Simulation summary

According to RPBE//r²SCAN+rVV10, the reaction (O)2Sn(NMe2)2* + H2O → (O)2Sn(NMe2)(OH)* + HNMe2 (co-reactant's ligand exchange; following O-H* + Sn(NMe2)4 → O-Sn(NMe2)3* + HNMe2 and then O-H* + O-Sn(NMe2)3* → (O)2Sn(NMe2)2* + HNMe2; the grafted Sn is bonded to two O of the surface) on amorphous SiO2 with a surface OH density of 4.1 nm⁻² (in-plane supercell area of 1.45 nm²) (remark: not checked against measurements; one patch of a glass that a learned potential made) has an adsorption energy before reaction (negative if bound) of -0.20 eV, a reaction energy (from the separated reactants to the separated products) of -0.25 eV, a reaction energy (from the separated reactants to the separated products, at the best site found) of -0.55 eV, a reaction energy (from the separated reactants to the adsorbed products, before desorption) of -0.97 eV and a desorption energy of the gaseous product of 0.72 eV.